DFT results

Crystal; System; Functional; Remark; Result
hydroxylated monoclinic ZrO2(-111), with 4.5 bridging OH per nm², carrying the product of MoCl5 → MoCl4* + Cl*; H2 adsorbed, 1.33 nm² cell; rev-vdW-DF2//r2SCAN+rVV10; "not checked against measurements; the precursor's own reaction is doubtful; the reference surface relaxed to a lower form"; energy of molecular adsorption, with negative values meaning bound -0.12 eV
gaseous TiCl3(NMe2); name: trichloro(dimethylamido)titanium; ωB97X-D3(BJ); -; zero-point vibrational energy (ZPVE) 2.369 eV